Q: What does r²SCAN+rVV10 with HSE06 band edges give for the SrS(100)/PbZrO3(001) heterojunction?
A: The barrier height for holes going from SrS to PbZrO3 is 1.08 eV and the barrier height for electrons going from PbZrO3 to SrS is 0.965 eV.

Task: estimate the r²SCAN+rVV10 result for a film of NaBr(100) on Ba3In2O6(001).
Answer: W_sep 0.780 J/m2, minimum atom–atom distance between film and substrate 2.35 Å and interface dipole potential 1.59 eV

Task: estimate the r²SCAN+rVV10 result for a film of CuAl2(211) on TiPtSn(110) (remark: this method failed a lab check: work of separation).
Answer: W_sep 2.57 J/m2

Q: What does HSE06 with spin–orbit coupling give for In0.1875Ga0.8125As0.125Sb0.875/Al0.8125In0.1875As on In0.625Al0.375As(001)?
A: The barrier height for electrons going from In0.1875Ga0.8125As0.125Sb0.875 to Al0.8125In0.1875As is 0.0892 eV, the barrier height for holes going from In0.1875Ga0.8125As0.125Sb0.875 to Al0.8125In0.1875As is 1.12 eV, the calculated bandgap of In0.1875Ga0.8125As0.125Sb0.875 is 0.469 eV and the calculated bandgap of Al0.8125In0.1875As is 1.68 eV.

Q: What does r²SCAN+rVV10 give for Pm-3m HfRu(100) on P42/mnm SnO2(110), fit 4?
A: The minimum atom–atom distance between film and substrate is 2.06 Å and the interface dipole potential is -1.50 eV.

Q: What does r²SCAN+rVV10 give for a film of SnS(100) on GeSe(100)?
A: The W_sep is 0.528 J/m2, the minimum atom–atom distance between film and substrate is 3.47 Å and the interface dipole potential is -0.0435 eV.

Task: estimate the r²SCAN+rVV10 with HSE06 band edges result for P63/mmc Cd(10-10) on F-43m BeTe(110) (remark: this method failed a lab check: a barrier's change between two metals on one substrate).
Answer: Ec − EF at the interface 1.29 eV and EF − Ev at the interface 1.09 eV

Q: What does r²SCAN+rVV10 with HSE06 band edges give for ScPd3(110) on a cubic GaN(110) substrate (remark: this method failed a lab check: a barrier's change between two metals on one substrate)?
A: The Ec − EF at the interface is 1.02 eV and the EF − Ev at the interface is 1.98 eV.

Q: What does HSE06 with spin–orbit coupling give for Al0.375In0.625P/ZnSe on GaAs(110)?
A: The barrier height for holes going from Al0.375In0.625P to ZnSe is 0.377 eV, the calculated bandgap of Al0.375In0.625P is 2.08 eV and the calculated bandgap of ZnSe is 2.32 eV.

Q: What does DFT-r2SCAN give for D022 niobium trialuminide?
A: The magnetic moment is 0.00 Bohr magnetons per atom.

Q: What does HSE06 with spin–orbit coupling give for In0.5625Al0.125Ga0.3125As/Al0.875In0.125As on InP(001)?
A: The barrier height for electrons going from In0.5625Al0.125Ga0.3125As to Al0.875In0.125As is 0.625 eV, the barrier height for holes going from In0.5625Al0.125Ga0.3125As to Al0.875In0.125As is 0.283 eV, the calculated bandgap of In0.5625Al0.125Ga0.3125As is 0.771 eV and the calculated bandgap of Al0.875In0.125As is 1.68 eV.

Task: estimate the r²SCAN+rVV10 with HSE06 band edges result for P63/mmc Nb2AlC(0001) on Pnma SrHfO3(001) (remark: this method failed a lab check: a barrier's change between two metals on one substrate).
Answer: Ec − EF at the interface 1.26 eV and EF − Ev at the interface 4.48 eV